compound, space group, case, functional, remark, result
BaHfO6SrTi, "F-43m, No. 216", -, r2SCAN meta-GGA, -, average electron effective mass 0.70 m_0
Cs2O (cesium oxide), "R-3m, No. 166", "(11-20) facet, 10.6 Å thick film", r2SCAN meta-GGA, doubtful: it includes the strain energy of another functional's geometry, surface energy per unit area 0.21 J/m²
K4ZnAs2, R-3m, "Au substituting for Zn, 1 in 4", GGA-PBEsol, -, unit-cell edge length a 5.654 angstrom; c-axis length 26.96 angstrom; average of the 2 shortest interatomic distances from the doping site 2.432 angstrom; change in average atomic volume 0.104 %
ordered Al1.5Ga0.5O3, "R3, No. 146", -, GGA-PBE, -, volume 9.1 Å³ per atom
Ta3NbO10, Cm, -, PBE0@PBE, -, calculated maximum bandgap in the neighbourhood of the Fermi energy 4.427 eV; calculated energy separation between the highest filled and lowest empty states 4.427 eV
CoGeTi, "P31m, No. 157", -, GGA-PBE, -, volume 13.8 Å³ per atom
chalcopyrite lithium thioindate, "I-42d, No. 122", "antimony-for-sulfur substitution (SbS), with 6.25% antimony", r2SCAN meta-GGA, -, total magnetic moment per cell 1 μ_B; highest spin magnetic moment among all atomic sites 0.339 μ_B
TaGe2, P6222, "(0001) surface, 13.5 Å film", GGA-PBE, -, average DOS within approximately ±0.2 eV of the Fermi level 0.627 states/eV per atom
NbO5V, "Cm, No. 8", "(010) facet, 7.4 Å thick film", PBE0+D3(BJ)-ATM, -, VBM depth below vacuum 8.49 eV
Ga6Se5Te, -, ultrathin sheet, GGA-PBE, doubtful, VBM depth below vacuum 5.58 eV
BiSb3Se3Te3, "Pm, No. 6", "ultrathin sheet, 2 ML", LAK, doubtful, VBM depth below vacuum 4.57 eV
WMo, Ama2, -, r2SCAN meta-GGA, -, volume 16.1 Å³ per atom
C15 ZrZn2, Fd-3m, -, AM05, doubtful, average DOS within approximately ±0.4 eV of the Fermi level 0.943 states/eV per atom
BiBr2O8Sb3Y2, "I4mm, No. 107", -, MACE-MPA-0+D3(BJ) (machine-learned potential), -, "Voigt–Reuss–Hill shear modulus 47.43 GPa; VRH-averaged elastic modulus E 121.1 GPa; frequency of the highest optical mode at Γ in the computed cell 546.7 cm^-1; energy of mixing ΔE_mix (reference states: YBi2O4Br and YSb2O4Br, both in space group P4/mmm) -9.447 meV atom⁻¹; Hill-averaged Poisson ratio 0.277; polycrystalline longitudinal sound velocity 4.806 km s⁻¹"
monoclinic AlGaO3, -, "(100) facet, 11.8 Å thick film", DFT-LDA, doubtful: it includes the strain energy of another functional's geometry, surface energy per unit area 0.78 J/m²
Pt, Fm-3m, "(110) surface, 20.8 Å film", GGA-PBEsol, -, average nearest-neighbor distance 2.720 angstrom; separation of the film's two opposite outermost atomic planes 19.12 angstrom; separation of the closest pair of atoms 2.667 angstrom
ordered GaP0.5Sb0.5, "R3m, No. 160", "neutral antimony-site vacancy (VSb) (site 1 of 2), 32-atom host supercell, chemical potentials taken from the elemental phases", GGA-PBE, doubtful, E_f 2.10 eV
Ga2InSb3, "P1, No. 1", "neutral antimony-site vacancy (VSb) (site 3 of 6), 24-atom host supercell, chemical potentials taken from the elemental phases", GGA-PBEsol, -, E_f 1.74 eV
ordered SnSe0.75S1.25, -, ultrathin sheet, GGA-PBE, -, average nearest-neighbor distance 2.636 angstrom; thickness t measured between outermost atomic centres 3.274 angstrom; unit-cell edge length a 7.528 angstrom; cell length b 13.02 angstrom; average distance d_avg from Se to the 3 nearest atoms 2.721 angstrom; average distance d_avg from S to the 3 nearest atoms 2.613 angstrom
Al5As4GaP2, "Cm, No. 8", -, MACE-MPA-0+D3(BJ) (machine-learned potential), -, formation energy -0.45 eV per atom
SnCuO2, P4mm, "sheet, 1 layer", PBE+D3, doubtful, vacuum work function 5.00 eV
Ag2Au3In3Pd4, "Imm2, No. 44", "(010) facet, 12.6 Å thick film", vdW-DF-cx, doubtful, average DOS within approximately ±0.2 eV of the Fermi level 0.423 states/eV per atom
AlMg6Sn, "P-6m2, No. 187", "indium-for-magnesium substitution (InMg) (site 2 of 2), 1 out of 18", GGA-PBEsol, -, average DOS within approximately ±0.4 eV of the Fermi level 0.418 states/eV per atom
CN4Nb4W, "P3m1, No. 156", "fluorine-for-carbon substitution (FC), 1 out of 4", r2SCAN meta-GGA, -, average DOS within approximately ±0.4 eV of the Fermi level 0.195 states/eV per atom
ordered SnS0.5Se1.5, "P3m1, No. 156", "niobium-for-tin substitution (NbSn) (next to 6 Se), 1 out of 8", PBE+D3(BJ), -, substitution energy -0.73 eV
AlB3N2P2, "Cm, No. 8", "(010) facet, 4.6 Å thick film", HSE06@PBE, -, VBM depth below vacuum 5.85 eV
YScN2, P4/mmm, "(110) surface, 4.7 Å film", GGA-PBEsol, -, conduction band minimum below the vacuum level 2.56 eV
SSeW, "Cm, No. 8", "ultrathin sheet, 2 ML", PBE+D3(BJ), doubtful, conduction band minimum below the vacuum level 3.99 eV
Hf2NbO16TaTi4, "Imm2, No. 44", -, GGA-PBEsol, -, "highest spin magnetic moment among all atomic sites 0.361 μ_B; energy of mixing ΔE_mix (reference states: HfNbTi2O8 and HfTaTi2O8, both in space group Cmm2) -1.998 meV atom⁻¹"
ordered Sn0.25Si0.75, "R3m, No. 160", "(11-20) facet, hydrogen-terminated film, 4.0 Å thick", HSE06@PBE, -, calculated band gap 2.72 eV
Pb2ZrTiO6, I4mm, -, GGA-PBE, doubtful, calculated density 7.663 g/cm³; average nearest-neighbor distance 2.053 angstrom; unit-cell edge length a 5.701 angstrom; c-axis length 8.659 angstrom; average Ti nearest-neighbor distance 1.803 angstrom; average Zr nearest-neighbor distance 1.931 angstrom
Cs2CdF4, I4/mmm, -, PBE+D3(BJ), -, Voigt–Reuss–Hill shear modulus 14.22 GPa; VRH-averaged elastic modulus E 38.03 GPa; elastic stiffness constant C11 74.16 GPa; elastic stiffness constant C12 19.72 GPa; elastic stiffness constant C13 24.16 GPa; elastic stiffness constant C33 66.84 GPa